DFT results

| Crystal | Space group | experiment | Theory | Crystal density [g/cm3] | Energy relative to competing phases [meV/atom] | Cohesive energy of the solid [eV atom⁻¹] |
|---|---|---|---|---|---|---|
| trigonal Bi3Te2S | P-3m1, no. 164 | density = 8.13 g/cm³ (sulphotsumoite, calculated from cell, X-ray) | r2SCAN+rVV10 | 7.82 | 53 | 2.85 |